r2SCAN meta-GGA run on VRuRh2 (space group P4/mmm), 99Ru Mössbauer spectrum finished: Ru isomer shift δ (vs. Ru metal) = 0.01 mm/s, Ru Mössbauer quadrupole coupling constant e²qQ = -0.14 mm/s, principal EFG component Vzz at the Ru site = -1.85 ×10²¹ V/m², Ru quadrupolar asymmetry parameter ηQ = 0.00
r2SCAN meta-GGA run on Zr3RuIr2 (space group Cmmm), 99Ru Mössbauer spectrum finished: Ru isomer shift δ (vs. Ru metal) = -0.09 mm/s, Ru Mössbauer quadrupole coupling constant e²qQ = 0.04 mm/s, principal EFG component Vzz at the Ru site = 0.52 ×10²¹ V/m², Ru quadrupolar asymmetry parameter ηQ = 0.63
r2SCAN meta-GGA run on YZrRu2 (space group P4/mmm), 99Ru Mössbauer spectrum finished: Ru isomer shift δ (vs. Ru metal) = -0.11 mm/s, Ru Mössbauer quadrupole coupling constant e²qQ = 0.05 mm/s, principal EFG component Vzz at the Ru site = 0.59 ×10²¹ V/m², Ru quadrupolar asymmetry parameter ηQ = 0.00
r2SCAN meta-GGA run on MgMnRu2C (space group P4/mmm), 99Ru Mössbauer spectrum finished: Ru isomer shift δ (vs. Ru metal) = -0.36 mm/s
r2SCAN meta-GGA run on RuV4S8 (space group P63/mmc), 99Ru Mössbauer spectrum finished: Ru isomer shift δ (vs. Ru metal) = -0.56 mm/s, Ru Mössbauer quadrupole coupling constant e²qQ = 0.68 mm/s, principal EFG component Vzz at the Ru site = 8.84 ×10²¹ V/m², Ru quadrupolar asymmetry parameter ηQ = 0.04
r2SCAN meta-GGA run on U2RuC2 (space group I4/mmm), 99Ru Mössbauer spectrum finished: Ru isomer shift δ (vs. Ru metal) = -0.05 mm/s, Ru Mössbauer quadrupole coupling constant e²qQ = -1.26 mm/s, principal EFG component Vzz at the Ru site = -16.3 ×10²¹ V/m², Ru quadrupolar asymmetry parameter ηQ = 0.00
r2SCAN+rVV10 run on Cs3Ru2OCl10 (space group I4/mmm), 99Ru Mössbauer spectrum finished: Ru isomer shift δ (vs. Ru metal) = -0.22 mm/s, Ru Mössbauer quadrupole coupling constant e²qQ = 0.24 mm/s, principal EFG component Vzz at the Ru site = 3.09 ×10²¹ V/m², Ru quadrupolar asymmetry parameter ηQ = 0.00
r2SCAN meta-GGA run on Nb5Cr4Ru (space group P4/mmm), 99Ru Mössbauer spectrum finished: Ru isomer shift δ (vs. Ru metal) = 0.05 mm/s, Ru Mössbauer quadrupole coupling constant e²qQ = -0.15 mm/s, principal EFG component Vzz at the Ru site = -1.91 ×10²¹ V/m², Ru quadrupolar asymmetry parameter ηQ = 0.00
r2SCAN meta-GGA run on V6CrRu (space group Pm-3), 99Ru Mössbauer spectrum finished: Ru isomer shift δ (vs. Ru metal) = 0.36 mm/s, Ru Mössbauer quadrupole coupling constant e²qQ = 0.05 mm/s, principal EFG component Vzz at the Ru site = 0.60 ×10²¹ V/m², Ru quadrupolar asymmetry parameter ηQ = 0.49
r2SCAN meta-GGA run on Sc2RuGa (space group P4/mmm), 99Ru Mössbauer spectrum finished: Ru isomer shift δ (vs. Ru metal) = -0.06 mm/s, Ru Mössbauer quadrupole coupling constant e²qQ = 0.48 mm/s, principal EFG component Vzz at the Ru site = 6.19 ×10²¹ V/m², Ru quadrupolar asymmetry parameter ηQ = 0.00
r2SCAN meta-GGA run on CeRu4Sn6 (space group I-42m), 99Ru Mössbauer spectrum finished: Ru isomer shift δ (vs. Ru metal) = -0.49 mm/s, Ru Mössbauer quadrupole coupling constant e²qQ = 0.38 mm/s, principal EFG component Vzz at the Ru site = 4.92 ×10²¹ V/m², Ru quadrupolar asymmetry parameter ηQ = 0.00
r2SCAN meta-GGA run on ScHfRu2 (space group P4/mmm), 99Ru Mössbauer spectrum finished: Ru isomer shift δ (vs. Ru metal) = -0.10 mm/s, Ru Mössbauer quadrupole coupling constant e²qQ = -0.01 mm/s, principal EFG component Vzz at the Ru site = -0.106 ×10²¹ V/m², Ru quadrupolar asymmetry parameter ηQ = 0.00
r2SCAN meta-GGA run on La8Co2Ru (space group C2/m), 99Ru Mössbauer spectrum finished: Ru isomer shift δ (vs. Ru metal) = 0.15 mm/s, Ru Mössbauer quadrupole coupling constant e²qQ = -0.29 mm/s, principal EFG component Vzz at the Ru site = -3.76 ×10²¹ V/m², Ru quadrupolar asymmetry parameter ηQ = 0.83
r2SCAN meta-GGA run on Sc3RuGe3 (space group C2/m), 99Ru Mössbauer spectrum finished: Ru isomer shift δ (vs. Ru metal) = -0.34 mm/s, Ru Mössbauer quadrupole coupling constant e²qQ = -0.26 mm/s, principal EFG component Vzz at the Ru site = -3.39 ×10²¹ V/m², Ru quadrupolar asymmetry parameter ηQ = 0.80
r2SCAN meta-GGA run on VRuRhIr (space group Pmmm), 99Ru Mössbauer spectrum finished: Ru isomer shift δ (vs. Ru metal) = -0.02 mm/s, Ru Mössbauer quadrupole coupling constant e²qQ = 0.09 mm/s, principal EFG component Vzz at the Ru site = 1.11 ×10²¹ V/m², Ru quadrupolar asymmetry parameter ηQ = 0.89
r2SCAN meta-GGA run on Y2RuAlC (space group P4/mmm), 99Ru Mössbauer spectrum finished: Ru isomer shift δ (vs. Ru metal) = -0.12 mm/s, Ru Mössbauer quadrupole coupling constant e²qQ = -1.73 mm/s, principal EFG component Vzz at the Ru site = -22.4 ×10²¹ V/m², Ru quadrupolar asymmetry parameter ηQ = 0.00
r2SCAN meta-GGA run on HfZrMnRu (space group P4mm), 99Ru Mössbauer spectrum finished: Ru isomer shift δ (vs. Ru metal) = -0.01 mm/s, Ru Mössbauer quadrupole coupling constant e²qQ = 0.12 mm/s, principal EFG component Vzz at the Ru site = 1.58 ×10²¹ V/m², Ru quadrupolar asymmetry parameter ηQ = 0.00
r2SCAN meta-GGA run on Y2NbRu2 (space group Immm), 99Ru Mössbauer spectrum finished: Ru isomer shift δ (vs. Ru metal) = 0.23 mm/s, Ru Mössbauer quadrupole coupling constant e²qQ = 0.62 mm/s, principal EFG component Vzz at the Ru site = 7.98 ×10²¹ V/m², Ru quadrupolar asymmetry parameter ηQ = 0.35
r2SCAN meta-GGA run on Zr2RuPtSb2 (space group I-42d), 99Ru Mössbauer spectrum finished: Ru isomer shift δ (vs. Ru metal) = -0.35 mm/s, Ru Mössbauer quadrupole coupling constant e²qQ = 0.04 mm/s, principal EFG component Vzz at the Ru site = 0.55 ×10²¹ V/m², Ru quadrupolar asymmetry parameter ηQ = 0.00
r2SCAN meta-GGA run on Y4RuPd2 (space group R-3m), 99Ru Mössbauer spectrum finished: Ru isomer shift δ (vs. Ru metal) = -0.04 mm/s, Ru Mössbauer quadrupole coupling constant e²qQ = 0.11 mm/s, principal EFG component Vzz at the Ru site = 1.44 ×10²¹ V/m², Ru quadrupolar asymmetry parameter ηQ = 0.00
r2SCAN meta-GGA run on LaRu2Ga5 (space group Immm), 99Ru Mössbauer spectrum finished: Ru isomer shift δ (vs. Ru metal) = -0.32 mm/s, Ru Mössbauer quadrupole coupling constant e²qQ = -0.40 mm/s, principal EFG component Vzz at the Ru site = -5.18 ×10²¹ V/m², Ru quadrupolar asymmetry parameter ηQ = 0.11
r2SCAN meta-GGA run on BaCoRuP2 (space group I-4m2), 99Ru Mössbauer spectrum finished: Ru isomer shift δ (vs. Ru metal) = -0.24 mm/s, Ru Mössbauer quadrupole coupling constant e²qQ = 0.21 mm/s, principal EFG component Vzz at the Ru site = 2.66 ×10²¹ V/m², Ru quadrupolar asymmetry parameter ηQ = 0.00
r2SCAN meta-GGA run on RuPt5 (space group C2/m), 99Ru Mössbauer spectrum finished: Ru isomer shift δ (vs. Ru metal) = -0.34 mm/s, Ru Mössbauer quadrupole coupling constant e²qQ = 0.09 mm/s, principal EFG component Vzz at the Ru site = 1.10 ×10²¹ V/m², Ru quadrupolar asymmetry parameter ηQ = 0.55
r2SCAN meta-GGA run on NaLiRuCl6 (space group P-31c), 99Ru Mössbauer spectrum finished: Ru isomer shift δ (vs. Ru metal) = -0.40 mm/s, Ru Mössbauer quadrupole coupling constant e²qQ = 1.61 mm/s, principal EFG component Vzz at the Ru site = 20.8 ×10²¹ V/m², Ru quadrupolar asymmetry parameter ηQ = 0.02
r2SCAN meta-GGA run on Ru2ZnGa2 (space group P4/mbm), 99Ru Mössbauer spectrum finished: Ru isomer shift δ (vs. Ru metal) = -0.62 mm/s, Ru Mössbauer quadrupole coupling constant e²qQ = 0.15 mm/s, principal EFG component Vzz at the Ru site = 1.93 ×10²¹ V/m², Ru quadrupolar asymmetry parameter ηQ = 0.05
r2SCAN meta-GGA run on Zr2Ru (space group I4/mmm), 99Ru Mössbauer spectrum finished: Ru isomer shift δ (vs. Ru metal) = -0.06 mm/s, Ru Mössbauer quadrupole coupling constant e²qQ = -0.05 mm/s, principal EFG component Vzz at the Ru site = -0.68 ×10²¹ V/m², Ru quadrupolar asymmetry parameter ηQ = 0.00
r2SCAN meta-GGA run on Ca2RuAl3 (space group P63/mmc), 99Ru Mössbauer spectrum finished: Ru isomer shift δ (vs. Ru metal) = -0.26 mm/s, Ru Mössbauer quadrupole coupling constant e²qQ = -0.41 mm/s, principal EFG component Vzz at the Ru site = -5.26 ×10²¹ V/m², Ru quadrupolar asymmetry parameter ηQ = 0.00
r2SCAN meta-GGA run on Ru2ZrSi (space group Fm-3m), 99Ru Mössbauer spectrum finished: Ru isomer shift δ (vs. Ru metal) = -0.49 mm/s, Ru Mössbauer quadrupole coupling constant e²qQ = 0.00 mm/s
r2SCAN meta-GGA run on Hf2NiRuSb2 (space group I-42d), 99Ru Mössbauer spectrum finished: Ru isomer shift δ (vs. Ru metal) = -0.30 mm/s, Ru Mössbauer quadrupole coupling constant e²qQ = 0.03 mm/s, principal EFG component Vzz at the Ru site = 0.36 ×10²¹ V/m², Ru quadrupolar asymmetry parameter ηQ = 0.00
r2SCAN meta-GGA run on Ni2RuPtAl4 (space group R-3m), 99Ru Mössbauer spectrum finished: Ru isomer shift δ (vs. Ru metal) = -0.28 mm/s, Ru Mössbauer quadrupole coupling constant e²qQ = -0.31 mm/s, principal EFG component Vzz at the Ru site = -4.06 ×10²¹ V/m², Ru quadrupolar asymmetry parameter ηQ = 0.00
r2SCAN meta-GGA run on Sr2Ru2As2N (space group C2/m), 99Ru Mössbauer spectrum finished: Ru isomer shift δ (vs. Ru metal) = -0.34 mm/s, Ru Mössbauer quadrupole coupling constant e²qQ = 0.18 mm/s, principal EFG component Vzz at the Ru site = 2.36 ×10²¹ V/m², Ru quadrupolar asymmetry parameter ηQ = 0.65
r2SCAN meta-GGA run on Na2RuCl6 (space group P2_1/c), 99Ru Mössbauer spectrum finished: Ru isomer shift δ (vs. Ru metal) = -0.39 mm/s, Ru Mössbauer quadrupole coupling constant e²qQ = 1.57 mm/s, principal EFG component Vzz at the Ru site = 20.3 ×10²¹ V/m², Ru quadrupolar asymmetry parameter ηQ = 0.15